First-principles data

We ran r²SCAN+D3(BJ) on a neutral bromine-site vacancy (VBr) in ScPoBr (Pmmn) (24 atoms/cell) and found that its average nearest-neighbor outward relaxation at the defect site is 0.386 Å and its maximum host-atom displacement Δr<sub>max</sub> is 0.386 Å. We ran r2SCAN on a neutral nitrogen-site vacancy (VN) in Zr<sub>3</sub>NO (R-3) (30 atoms/cell) and found that its average nearest-neighbor outward relaxation at the defect site is 0.050 Å and its maximum host-atom displacement Δr<sub>max</sub> is 0.073 Å.